Calculated properties

Q: What does r²SCAN give for Rb2CaCdF6 (space group P4/mbm)?
A: The volume is 17.3 Å³ per atom.

Task: estimate the r2SCAN+U result for TiAlGdO5 (space group Pbam, No. 55).
Answer: volume 11.2 Å³ per atom